At the PBEsol+DMFT level, the (100) surface of VAlO3 (P21/m) (4.9 Å film) (remark: not the ground state) shows a maximum dynamically screened moment of a d shell in the paramagnetic state of 1.953 μ_B and a maximum equal-time d-shell moment of 2.190 μ_B.

At the PBEsol+U level, the (100) facet of BeZn4S5 (I-4m2, No. 119) (7.4 Å thin film) (remark: doubtful: it includes the strain energy of another functional's geometry) shows an E_surf of 0.58 J/m².

According to r2SCAN meta-GGA, BaRuP (P4/nmm, No. 129) has a mean atomic volume of 27.4 Å^3/atom.

At the MACE-MPA-0 (machine-learned potential) level, CaYO4 (Cm, No. 8) shows a formation energy per atom of -2.58 eV/atom.